DFT results

According to HSE06 hybrid DFT, Ba on Si's site in HfSiO4 in I41/amd has a nearest-neighbour distance d<sub>NN</sub> of Ba (neighbour: O), charge -2 of 2.26 Å and an off-centre displacement of the Ba atom at charge -2 of 0.78 Å.
At the DD-RSH-CAM level, a Ba dopant on a Pb site (Ba<sub>Pb</sub>) in antiferroelectric PbZrO<sub>3</sub> (4h site, CN = 8 (O), d<sub>avg</sub> = 2.73 Å) shows a nearest-neighbour distance d<sub>NN</sub> of Ba (neighbour: O), charge 0 of 2.66 Å and an off-centre displacement of the Ba atom at charge 0 of 0.35 Å.